[r2SCAN+rVV10] unsupported (110) nanosheet comprising 6 cationic layers of t-ZrO2 (P42/nmc), Miller indices referred to a 3.6 × 3.6 × 5.2 Å cell, 3 H2O adsorbed per 26 Å² surface cell on each side (remark: not checked against measurements): average cation Bader charge in cation layer 1 from the surface (averaged over both surfaces) = 2.72 e, average cation Bader charge in cation layer 2 from the surface (averaged over both surfaces) = 2.68 e, average cation Bader charge in cation layer 3 from the surface (averaged over both surfaces) = 2.69 e
[r2SCAN+rVV10] free-standing (100) slab of polar orthorhombic (Pca21) Hf0.5Zr0.5O2 with 6 cation layers, polar along c, Hf and Zr ordered in alternate layers, after adsorption of 1 H2O on each face of the 26 Å² cell (remark: not checked against measurements): mean QTAIM charge of the cations in cation plane 1 from the surface at the positive end of the polarization = 2.65 e, mean QTAIM charge of the cations in cation plane 2 from the surface at the positive end of the polarization = 2.67 e, mean QTAIM charge of the cations in cation plane 3 from the surface at the positive end of the polarization = 2.67 e, mean QTAIM charge of the cations in cation plane 4 from the surface at the positive end of the polarization = 2.67 e, mean QTAIM charge of the cations in cation plane 5 from the surface at the positive end of the polarization = 2.67 e, mean QTAIM charge of the cations in cation plane 6 from the surface at the positive end of the polarization = 2.65 e
[r2SCAN+rVV10] free-standing (011) slab of polar orthorhombic (Pca21) HfO2 with 8 cation layers, polar axis [001], NH3-covered surfaces (1 NH3/37 Å² each) (remark: not checked against measurements; it may have no barrier to the lower form; only metastable): mean QTAIM charge of the cations in cation plane 1 from the surface at the positive end of the polarization = 2.59 e, mean QTAIM charge of the cations in cation plane 2 from the surface at the positive end of the polarization = 2.66 e, mean QTAIM charge of the cations in cation plane 3 from the surface at the positive end of the polarization = 2.65 e, mean QTAIM charge of the cations in cation plane 4 from the surface at the positive end of the polarization = 2.66 e, mean QTAIM charge of the cations in cation plane 5 from the surface at the positive end of the polarization = 2.66 e, mean QTAIM charge of the cations in cation plane 6 from the surface at the positive end of the polarization = 2.66 e